DFT results

HP3-SiS2, phosphorus substituting for sulfur (P_S) by r2SCAN, against HSE06's band edges => EC − ED 3.26 eV, acceptor ionisation energy (EA − EV) 2.17 eV, deepest defect transition level, from the nearer of the VBM and CBM 2.04 eV, peak position of the acceptor luminescence band 1.76 eV, classical energy barrier to non-radiative capture at the defect 1.95 eV
Li2SrCaGa2N4 (space group P-1) by PBE0 => formation energy -0.68 eV atom⁻¹
monoclinic Na1 O8 P2 Sb1 (space group C2/m) by DFT-r2SCAN => formation energy -2.12 eV atom⁻¹
MnIn30HfO48 (space group R-3) by DFT-r2SCAN => formation energy -1.91 eV atom⁻¹
monoclinic Ca1 Hf2 N4 Zr1(210) (space group P21/m) by DFT-r2SCAN => work function φ 1.79 eV
orthorhombic Ga1 Mg2 Na1 Te4 (space group Pnma) by r2SCAN+rVV10 => formation energy -0.82 eV atom⁻¹
LuTaO4 (space group I41/a) by r2SCAN+U => calculated Eg 4.88 eV
orthorhombic Bi1 S4 Sb1 (space group Cmc21) by vdW-DF-cx => ρ 5.43 g/cm³, energy above the lowest-energy combination of other phases 11 meV atom⁻¹
rutile GeO2 (space group P42/mnm), (100) surface, on: cation by DFT-r2SCAN => H2O adsorption energy (ΔE_ads) at a cationic metal or metalloid center -1.26 eV, NH3 adsorption energy (ΔE_ads) at a cationic metal or metalloid center -1.43 eV, E_ads(H2O) − E_ads(NH3) on a metal or metalloid ion 0.17 eV
monoclinic La2 O6 Ti1 V1 (space group P21/c) by DFT-r2SCAN => rigidity modulus 85 GPa, elastic modulus (E) 219 GPa
Ba4Mn3Po(PO4)8 (space group C2/m) by r2SCAN+U => cell volume per atom 13.8 Å³/atom
monoclinic C4 Ga1 N1 Si4(100) (space group C2) by DFT-r2SCAN => γ_surf 2.50 J/m2
InGaTeO6 (space group P-31c) by HSEsol => calculated lowest direct bandgap 3.82 eV, calculated Eg (with SOC) 3.64 eV, ρ 6.77 g/cm³, energy above the lowest-energy combination of other phases 16 meV atom⁻¹
monoclinic Mn5 Si1 (space group C2/m) by DFT-r2SCAN => ρ 6.12 g/cm³, energy above the lowest-energy combination of other phases 71 meV atom⁻¹, cohesive energy (E_coh) 3.58 eV atom⁻¹, density of states at the Fermi level 0.76 per eV per atom
Ba5(AsO4)3F apatite by DFT-r2SCAN => ρ 5.01 g/cm³, energy above the lowest-energy combination of other phases -1 meV atom⁻¹, cohesive energy (E_coh) 5.20 eV atom⁻¹
cubic B8 Ni17 (space group Fm-3m) by revTPSS => net magnetic moment μ 0.00 μB per atom